Simulation summary

amorphous InGaZnO4 of low density (5.53 g/cm³), O atom (bonded to 2 In and 2 Zn; 3.78 Å from the defect) at interstitial H (charge +1; as a hydroxyl; nearest metals Ga at 2.3 Å, In at 2.8 Å, In at 2.9 Å, In at 3.2 Å and In at 3.3 Å) | LAK on r2SCAN geometries (remark: such values missed their lab check; a learned potential made the glass) | C_Q(¹⁷O): 3.10 MHz